Simulation summary

DFT (PBEsol) gives HfNiGe2Si2 in C2 an electronic DOS in a window of about ±0.2 eV centered on the Fermi energy of 0.546 states/eV per atom.
r2SCAN meta-GGA predicts that famatinite (Cu3SbS4) has an electronic DOS in a window of about ±0.2 eV centered on the Fermi energy of 0.142 states/eV per atom.
DFT-LDA gives SnAgLi2 in F-43m an electronic DOS in a window of about ±0.2 eV centered on the Fermi energy of 0.251 states/eV per atom and a Fermi velocity averaged over the Fermi surface of 10.46 10⁵ m/s.
WC gives ZnAgPt2 in Pmmm ((100) biaxial strain, ε = -1%) an electronic DOS in a window of about ±0.2 eV centered on the Fermi energy of 0.335 states/eV per atom and a Fermi velocity averaged over the Fermi surface of 8.115 10⁵ m/s.
rSCAN gives ZnGeAs2 in R3m (shear strain of +3.6% between the [1-100] and [0001] directions) (remark: doubtful: the k-mesh, or the interpolation on it, may be too coarse) an electronic DOS in a window of about ±0.2 eV centered on the Fermi energy of 0.126 states/eV per atom.
DFT-LDA gives ThGeS in I4/mmm (remark: doubtful) an electronic DOS in a window of about ±0.2 eV centered on the Fermi energy of 0.256 states/eV per atom.
DFT (PBE) gives BiInSb2 in P-4m2 (using the InAuSb2 cell parameters) an electronic DOS in a window of about ±0.2 eV centered on the Fermi energy of 0.285 states/eV per atom and a Fermi velocity averaged over the Fermi surface of 4.877 10⁵ m/s.
DFT (PBE) predicts that ZrTe in P-6m2 (+0.75% biaxial strain in the (0001) plane) (remark: doubtful) has an electronic DOS in a window of about ±0.2 eV centered on the Fermi energy of 0.173 states/eV per atom.
AM05 gives PdCoPt2Ge2Si2 in Pm an electronic DOS in a window of about ±0.2 eV centered on the Fermi energy of 0.295 states/eV per atom.
r2SCAN meta-GGA gives NiAs-type SnPt in P6_3/mmc (-1% axial strain in the [0001] direction) an electronic DOS in a window of about ±0.2 eV centered on the Fermi energy of 0.347 states/eV per atom, a Fermi velocity averaged over the Fermi surface of 10.61 10⁵ m/s, an energy difference ΔE with respect to the unstrained lattice of 1.808 meV atom⁻¹ and an applied uniaxial stress (σ > 0 for tension) of -2.701 GPa.
r²SCAN+rVV10 gives Sn4C3Ge in P3m1 (uniaxially strained by +1.5% along [0001], zero transverse strain) an electronic DOS in a window of about ±0.2 eV centered on the Fermi energy of 0.251 states/eV per atom.
DFT (PBE) predicts that Sn2Y3Ca3 in Pmmm has an electronic DOS in a window of about ±0.2 eV centered on the Fermi energy of 1.005 states/eV per atom.
r²SCAN+rVV10 predicts that CoVS2Se2 in P-6m2 has an electronic DOS in a window of about ±0.2 eV centered on the Fermi energy of 0.379 states/eV per atom, a spin polarization near the Fermi level of -26.23 % and a highest spin magnetic moment among all atomic sites of 0.952 μB.
DFT (PBEsol) gives RhLaAs in I4_1md (-1.5% axial strain in the [110] direction) an electronic DOS in a window of about ±0.2 eV centered on the Fermi energy of 0.531 states/eV per atom, an energy difference ΔE with respect to the unstrained lattice of 1.392 meV atom⁻¹ and an applied uniaxial stress (σ > 0 for tension) of -1.374 GPa.
DFT (PBEsol) gives PdCoGeSi in P4mm an electronic DOS in a window of about ±0.2 eV centered on the Fermi energy of 0.548 states/eV per atom, a Fermi velocity averaged over the Fermi surface of 3.241 10⁵ m/s, a spin polarization near the Fermi level of -25.60 % and a highest spin magnetic moment among all atomic sites of 0.116 μB.
r2SCAN meta-GGA predicts that MnV3NbTa in R3m has an electronic DOS in a window of about ±0.2 eV centered on the Fermi energy of 0.422 states/eV per atom.
PBE+D3(BJ) predicts that Sb3GaAs4 in R3m (using the In3GaAs4 cell parameters) has an electronic DOS in a window of about ±0.2 eV centered on the Fermi energy of 0.430 states/eV per atom.
DFT (PBE) predicts that Co2Pt2Fe3Mn in Pmmm has an electronic DOS in a window of about ±0.2 eV centered on the Fermi energy of 0.968 states/eV per atom, a spin polarization near the Fermi level of -15.97 % and a highest spin magnetic moment among all atomic sites of 2.996 μB.
rSCAN predicts that Fe4SrCsAs4 in C2/m has an electronic DOS in a window of about ±0.2 eV centered on the Fermi energy of 0.588 states/eV per atom, a spin polarization near the Fermi level of 3.42 % and a highest spin magnetic moment among all atomic sites of 2.307 μB.
DFT (PBEsol) predicts that bcc Rb (+3% axial strain in the [001] direction) has an electronic DOS in a window of about ±0.2 eV centered on the Fermi energy of 0.887 states/eV per atom, a Fermi velocity averaged over the Fermi surface of 7.295 10⁵ m/s, an energy difference ΔE with respect to the unstrained lattice of -0.543 meV atom⁻¹ and an applied uniaxial stress (σ > 0 for tension) of -0.042 GPa.
DFT (PBE) gives Al2Cd4AgIr in R3m an electronic DOS in a window of about ±0.2 eV centered on the Fermi energy of 0.373 states/eV per atom.
r2SCAN meta-GGA predicts that Pd3LaB in Pm-3m has an electronic DOS in a window of about ±0.2 eV centered on the Fermi energy of 0.809 states/eV per atom.
DFT (PBEsol) gives Nb2TaZr2N5 in R3m ((0001) plane strained biaxially by -2.25%, remaining dimensions unchanged) an electronic DOS in a window of about ±0.2 eV centered on the Fermi energy of 0.396 states/eV per atom, an energy difference ΔE with respect to the unstrained lattice of 25.78 meV atom⁻¹ and a mean in-plane normal stress in the tension-positive convention of -17.05 GPa.
DFT-LDA predicts that Ti3S2Se2Te2 in C2/m has an electronic DOS in a window of about ±0.2 eV centered on the Fermi energy of 0.378 states/eV per atom.
DFT-LDA predicts that Nb3Ta3Si2 in R32 has an electronic DOS in a window of about ±0.2 eV centered on the Fermi energy of 1.154 states/eV per atom.
DFT-LDA gives AlGaNP in Pmm2 ((010) biaxial strain, ε = -0.5%) (remark: doubtful) an electronic DOS in a window of about ±0.2 eV centered on the Fermi energy of 0.040 states/eV per atom.
MS2 predicts that HfNbCr2Mo4 in P4/mmm (+2% uniaxial strain along [001]) (remark: doubtful: the average over energy may be far from the value at the Fermi level itself, and can even change the other way) has an electronic DOS in a window of about ±0.2 eV centered on the Fermi energy of 0.742 states/eV per atom.
DFT (PBE) gives MnMg4O5 in I4/mmm ((001) biaxial strain, ε = +2%) an electronic DOS in a window of about ±0.2 eV centered on the Fermi energy of 0.036 states/eV per atom, a spin polarization near the Fermi level of 25.51 % and a highest spin magnetic moment among all atomic sites of 4.761 μB.
DFT (PBE) predicts that Ga2NAs in R3m has an electronic DOS in a window of about ±0.2 eV centered on the Fermi energy of 0.135 states/eV per atom.
rev-vdW-DF2 predicts that Pt in Fm-3m has an electronic DOS in a window of about ±0.2 eV centered on the Fermi energy of 1.855 states/eV per atom and a Fermi velocity averaged over the Fermi surface of 4.134 10⁵ m/s.
DFT-LDA gives SnNiRuSi in Pmn2_1 an electronic DOS in a window of about ±0.2 eV centered on the Fermi energy of 0.448 states/eV per atom.
DFT-LDA predicts that Hf2CN in R-3m (+3% axial strain in the [0001] direction) has an electronic DOS in a window of about ±0.2 eV centered on the Fermi energy of 0.235 states/eV per atom, a Fermi velocity averaged over the Fermi surface of 8.827 10⁵ m/s, an energy difference ΔE with respect to the unstrained lattice of 13.79 meV atom⁻¹ and an applied uniaxial stress (σ > 0 for tension) of 13.08 GPa.